With HSEsol, we obtain for MgCN2 (R-3m) a magnetic moment of 0.00 μB per atom.
With r2SCAN, we obtain for Na2OS2Si (Cmc21, No. 36) a bulk elastic modulus of 29 GPa.